According to r2SCAN meta-GGA, ZnHgIn₂F₁₀ (P1̄, No. 2) (remark: doubtful: the cell and its end members may not have kept one structure) has an excess enthalpy over a mechanical mixture of C2/c ZnInF₅ and C2/c HgInF₅ of 25.24 meV/atom.